We ran HISS on three-coordinated Si defect (2 × Si, 1 × O neighbors) near the interface of Si(001) with HfO2 (0.5 Å into the Si from interface 1, the upper (001) face of Si against HfO2, Fermi level at the VBM of Si, against H2 molecules) (remark: one site in one model; not checked against measurements) and found that its E_form(q = +1) with respect to the H-passivated site is 0.99 eV, its E_form(q = 0) with respect to the H-passivated site is 1.41 eV and its E_form(q = -1) with respect to the H-passivated site is 2.77 eV.
When a Ge dangling bond (backed by three O) near the interface of GeO2 on Ge(001) (3.6 Å into the amorphous GeO2 from interface 2, Fermi level at the VBM of Ge, against H2 molecules) is calculated with HSE06 (remark: one site in one model; not checked against measurements), the E_form(q = 0) with respect to the H-passivated site is 1.28 eV and the E_form(q = -1) with respect to the H-passivated site is 1.89 eV.
We ran HSE06 on a C₃-back-bonded Si dangling bond near the polar-face interfaces of nitrided SiO2 with 4H-SiC (0.7 Å into the 4H-SiC from interface 1, the Si face, (0001), of 4H-SiC against nitrided SiO2, Fermi level at the VBM of 4H-SiC, against H2 molecules) (remark: one site in one model; not checked against measurements) and found that its E_form(q = +1) with respect to the H-passivated site is 0.05 eV, its E_form(q = 0) with respect to the H-passivated site is 1.59 eV and its E_form(q = -1) with respect to the H-passivated site is 4.42 eV.
When a Si dangling bond (backed by two Si and one Ge, a centre of the Pb family) near the interface of SiO2 on strained Si0.5Ge0.5(001), lattice-matched in-plane to Si (0.9 Å into the Si0.5Ge0.5 from interface 1, Fermi level at the VBM of Si0.5Ge0.5, against H2 molecules) is calculated with HSE06 (remark: one site in one model; not checked against measurements), the E_form(q = +1) with respect to the H-passivated site is 1.53 eV, the E_form(q = 0) with respect to the H-passivated site is 1.16 eV and the E_form(q = -1) with respect to the H-passivated site is 1.46 eV.
When a Si dangling bond (three Si back bonds) near the interface of ZrO2/SiO2/Si(001) (0.6 Å into the Si from interface 1, the upper (001) face of Si against SiO2, Fermi level at the VBM of Si, against H2 molecules) is calculated with HISS (remark: one site in one model; not checked against measurements), the E_form(q = +1) with respect to the H-passivated site is 1.17 eV, the E_form(q = 0) with respect to the H-passivated site is 1.24 eV and the E_form(q = -1) with respect to the H-passivated site is 2.40 eV.
When a terminal O atom attached to only one Al near the a-Al2O3/monolayer WSe2 heterointerface (1.0 Å into the amorphous Al2O3 from interface 2, Fermi level at the VBM of monolayer WSe2, against H2 molecules) is calculated with r2SCAN+rVV10 (remark: one site in one model; not checked against measurements), the E_form(q = 0) with respect to the H-passivated site is 2.84 eV.
We ran HISS on a Si dangling bond (two O neighbors and one Si neighbor) near the interface between SiO2 and Si0.75Ge0.25(110) pseudomorphically strained to Si (1.4 Å into the amorphous SiO2 from interface 1, Fermi level at the VBM of Si0.75Ge0.25, against H2 molecules) (remark: one site in one model; not checked against measurements) and found that its E_form(q = +1) with respect to the H-passivated site is 1.13 eV, its E_form(q = 0) with respect to the H-passivated site is 1.62 eV and its E_form(q = -1) with respect to the H-passivated site is 3.21 eV.
We ran r2SCAN on a Ga dangling bond back-bonded to three As atoms near the Al2O3/In0.5Ga0.5As(110) interface (1.1 Å into the In0.5Ga0.5As from interface 1, the upper (110) face of In0.5Ga0.5As against Al2O3, Fermi level at the VBM of In0.5Ga0.5As, against H2 molecules) (remark: one site in one model; not checked against measurements) and found that its E_form(q = +1) with respect to the H-passivated site is -0.08 eV and its E_form(q = 0) with respect to the H-passivated site is 0.65 eV.
When an N dangling bond (backed by three Ga) near the interface of SiO2 on the polar faces of GaN (1.0 Å into the GaN from interface 2, the N face, (000-1), of GaN against SiO2, Fermi level at the VBM of GaN, against H2 molecules) is calculated with HISS (remark: one site in one model; not checked against measurements), the E_form(q = 0) with respect to the H-passivated site is 2.69 eV and the E_form(q = -1) with respect to the H-passivated site is 4.79 eV.
When a Si dangling bond (backed by one Ge, one O and one Si) near the interface of HfO2/SiO2 on Si0.5Ge0.5(001) strained to Si (0.6 Å into the Si0.5Ge0.5 from interface 1, the upper (001) face of Si0.5Ge0.5 against SiO2, Fermi level at the VBM of Si0.5Ge0.5, against H2 molecules) is calculated with r2SCAN (remark: one site in one model; not checked against measurements), the E_form(q = +1) with respect to the H-passivated site is 1.48 eV, the E_form(q = 0) with respect to the H-passivated site is 1.22 eV and the E_form(q = -1) with respect to the H-passivated site is 1.81 eV.
We ran HISS on a silicon dangling bond with three oxygen back bonds near the interface between SiO2 and Si(001) (model 2) (2.6 Å into the amorphous SiO2 from interface 1, Fermi level at the VBM of Si, against H2 molecules) (remark: one site in one model; not checked against measurements) and found that its E_form(q = 0) with respect to the H-passivated site is 2.06 eV and its E_form(q = -1) with respect to the H-passivated site is 3.91 eV.
When an O dangling bond (backed by one Al) near the interface of amorphous Al2O3 on monolayer MoS2 (0.3 Å into the amorphous Al2O3 from interface 2, Fermi level at the VBM of monolayer MoS2, against H2 molecules) is calculated with HISS (remark: one site in one model; includes a wider rearrangement of the stack; the carrier is trapped on other atoms nearby; not converged with the cell's size; not checked against measurements), the E_form(q = 0) with respect to the H-passivated site is 2.67 eV.